DFT results

EtNH2 adsorbed on bare Ir(111), coverage 0.98 per nm², intact / vdW-DF2 / shortest bond from adsorbate N to surface Ir: 2.24 Å